Simulation summary

- Cs2H2FCl3 in Fmm2: M06-SX calculated minimum vertical band gap 6.149 eV
- MgAg2SnSe4 in I-42m, +1% isotropic strain within the (100) plane: HSEsol calculated minimum vertical band gap 0.948 eV, strain energy per atom 0.645 meV/atom, mean biaxial stress (tension positive) 0.392 GPa